Calculated properties

When a Cu interstitial in wolframite-type MgMoO$_4$ is calculated with the study of a defect (r2SCAN, against HSE06's band edges, with one trapped carrier's self-interaction removed), the defect's formation energy in mid-gap, under the growth that favours it is 0.45 eV and the interstitial's formation energy in mid-gap, from its element is 0.45 eV.